r2SCAN meta-GGA run on RhRuZr2 (Amm2, orthorhombic) (remark: doubtful: the cell and its end members may not have kept one structure) finished: E_mix (ref. ZrRh and ZrRu, both Cmcm) = -19.57 meV atom⁻¹